{"compound": "InGaS2", "space_group": "P63mc", "method": "r²SCAN+rVV10", "crystal density [g/cc]": 4.32, "decomposition energy (negative if stable) [meV per atom]": 43, "cohesion energy [eV per atom]": 3.66}